First-principles data

r2SCAN meta-GGA gives MnPdAuAl (F-43m) an interband ε2 at 0.5 eV of 40, an interband ε2 at 0.75 eV of 21, an interband ε2 at 1 eV of 12, an interband ε2 at 1.25 eV of 13, an interband ε2 at 1.5 eV of 10 and an interband ε2 at 2 eV of 3.8.
r2SCAN meta-GGA predicts that Y₃RuPt₂In₂Sn (Amm2) has a DOS at EF with SOC of 0.57 per eV per atom.
r2SCAN meta-GGA gives Ca₄SnS₅ (I4/mmm) a shear modulus of 38.8 GPa, an elastic modulus of 95.9 GPa, a Poisson's ratio ν of 0.24, a crystal density of 3.11 g/cm³, a B of 60.7 GPa and an AU of 0.55.
r2SCAN meta-GGA gives Mg₂Hf₃Pt₃ (P6₃/mcm) an interband ε2 at 0.5 eV of 41, an interband ε2 at 0.75 eV of 39, an interband ε2 at 1 eV of 35, an interband ε2 at 1.25 eV of 38, an interband ε2 at 1.5 eV of 31 and an interband ε2 at 2 eV of 22.
r2SCAN meta-GGA predicts that LiAgP2 (Cc) has an effective electron mass along c* of 0.29 mₑ, an electron m* (∥ a) of 0.51 mₑ and an electron mass parallel to the b-axis of 0.70 mₑ.
r2SCAN meta-GGA predicts that La₃YS₄ (Cmmm) has an unscreened free-carrier plasma energy ħω_p of 5.31 eV, a lowest plasmon energy of 12.01 eV, a −Re(ε)/Im(ε) at a wavelength of 633 nm of 1.6, a solar energy absorption of an opaque layer of 34 %, a T_lum (film thickness 10 nm) of 74 % and a width of the energy range where the principal components of Re ε differ in sign of 0.00 eV.
r2SCAN meta-GGA gives CaScPd (P4/nmm) a width of the energy range where the principal components of Re ε differ in sign of 0.00 eV and a ⟨ε2^inter⟩ (800–2500 nm) of 25.
r2SCAN+rVV10 predicts that La6Sb2As3Te (C2/m) (remark: metallic, and in good metals electrons carry most of the heat) has a bulk/shear modulus ratio of 1.70, a longitudinal sound velocity vL of 4.34 km/s, a vt of 2.49 km/s, an average acoustic velocity of 2.76 km/s, a TD of 260 K and a glass limit of κ_lat of 0.52 W/m·K.